Simulation summary

Within r²SCAN+rVV10, monoclinic Ag2GeTe3(100) (Cc, no. 9) (remark: may be polar) is found to have a surface energy of 0.5 J/m². hexagonal W3TaN6(10-12) (P6_3/mcm, no. 193) was studied in r²SCAN, where its surface energy equals 2.2 J/m².